First-principles data

With DFT-r2SCAN, we obtain for Ag1 Al4 Ga1 S8 in F-43m a magnetic moment of 0.00 μB per atom.
Calculations on samarium oxide chloride in P4/nmm with DFT-r2SCAN (remark: 4f moments left out) yield a magnetic moment of 0.00 μB per atom.
With HSE06+D3, we obtain for Ag2 Ba1 Te2 in Pnma a magnetic moment of 0.00 μB per atom.
With DFT-HSE06, we obtain for La1 N3 O3 Sr1 Ta2 in R32 a magnetic moment of 0.00 μB per atom.
With r2SCAN+rVV10, we obtain for N2S3O in P212121 a magnetic moment of 0.00 μB per atom.
With r2SCAN+rVV10, we obtain for gallium monoarsenide a magnetic moment of 0.00 μB per atom.
With DFT-r2SCAN, we obtain for Cs2 F8 Zn3 in C2/m a magnetic moment of 0.00 μB per atom.
Calculations on Ca1 Ni1 O8 Pd3 in R-3m with DFT-r2SCAN yield a magnetic moment of 0.00 μB per atom.
Calculations on Cu1 La1 Rh1 in Imma with DFT-r2SCAN yield a magnetic moment of 0.00 μB per atom.
Calculations on Fe7 Ga1 in P4/mmm with r2SCAN+rVV10 yield a magnetic moment of 2.23 μB per atom.
With HSE06+D3, we obtain for Br2 Pd1 Te1 in P-1 a magnetic moment of 0.00 μB per atom.
With r2SCAN+rVV10, we obtain for BaPdIn2 in Cmcm a magnetic moment of 0.00 μB per atom.